DFT results

formula & case & method & remark & E_form using CH4 gas and H2 gas as references [eV] & ΔE_ads relative to the clean surface (positive = weaker adsorption) [eV] \\
\hline
atomic C adsorbed on Si-terminated NbSi2(10-12) precovered with 13.7 Si per nm² & 1.53 nm² cell & rev-vdW-DF2 & this method missed its lab check on clean surfaces; the layer has a lower arrangement that the search missed & 1.63 & -0.14 \\